Simulation summary

1. Au-Tl compound AuTl2 in #140: DFT (r2SCAN) (remark: doubtful: it includes the strain energy of another functional's geometry) formation energy -0.03 eV per atom
2. SiC in R-3m, (11-20) surface, 13.9 Å film: hybrid DFT (HSE06) (remark: doubtful: the step to a band edge, which was taken from another method's bands, may not hold here) calculated bandgap energy 0.21 eV [observed: bulk SiC (4H, P63mc): band gap 3.23 eV (approximate)]
3. In2Al3GaN6 in Cm: PET-OMat-S+D3(BJ) (machine-learned potential) bulk modulus 167 GPa
4. magnesium zinc cadmium oxide (Mg2Zn3CdO6) in #8: DFT (r2SCAN) orientationally averaged effective hole mass (harmonic average) 0.786 m0, formation energy referenced to the Cm phases of MgZn2O3 and MgCd2O3 13.89 meV per atom
5. manganese zinc sulfide (MnZnS2) in #156, (11-20) face, film 3.8 angstroms in thickness: DFT (LDA) (remark: not the ground state) ionization energy 5.33 eV
6. Ni3C in R-3c, (10-10) surface, 3.9 Å film: DFT (r2SCAN) E_vac − E_F 4.87 eV
7. tolbachite (CuCl2) in #12, two-dimensional crystal, 2-layer slab: r2SCAN+D3(BJ) energy of cleavage 0.23 J m-2
8. ordered Zr0.5Ti0.5S2 in #11: DFT (PBEsol) formation energy -1.43 eV per atom
9. Ir-Co compound Ir2Co3 in #71, (001) face, film 19.4 angstroms in thickness: BLYP magnetic moment 1.05 μB/atom
10. iron cobalt silicide (FeCoSi4) in #166: DFT (PBEsol) formation energy -0.48 eV per atom
11. manganese gallium aluminum selenide (MnGaAlSe4) in #160: vdW-DF-C09 DOS near E_F (about ±0.2 eV) 0.237 states/eV per atom, electron spin polarization in an energy window around E_F 19.37 %, maximum site-projected spin moment 4.301 μ_B
12. ordered WS1.5Se0.5 in #164, Br_Se center, sublattice concentration 1/6: DFT (LDA) (remark: doubtful: it includes the strain energy of another functional's geometry) energy of substitution 0.87 eV